Calculated properties

Formula  Space group  System  Method  Remark  Result
4H-SiC  P63mc, No. 186  vacancy–H defect pair (Vac_C–H_i), at a cubic (k) C lattice site, total spin moment 1 μB in the 0 charge state and 0 μB in the -1 charge state  DD-r2SCAN  such values missed their lab check  Franck–Condon energy EFC in final charge state 0, from the ground-state geometry of initial charge state -1 0.49 eV; HR factor, q = 0, starting at the q = -1 geometry 9.8; energy of the effective phonon mode at charge 0, 1D configuration coordinate for the 0/-1 transition 44 meV; Franck–Condon energy EFC in final charge state -1, from the ground-state geometry of initial charge state 0 0.43 eV; HR factor, q = -1, starting at the q = 0 geometry 8.6; energy of the effective phonon mode at charge -1, 1D configuration coordinate for the 0/-1 transition 44 meV
Si2N2O  Cmc21  Fe on Si's site, net spin 3 μB at charge +1 and 4 μB at charge 0  HSE06  the spin is unsure; from an extrapolated curve; such values missed their lab check  Franck–Condon energy EFC in final charge state +1, from the ground-state geometry of initial charge state 0 0.59 eV; HR factor, q = +1, starting at the q = 0 geometry 8.9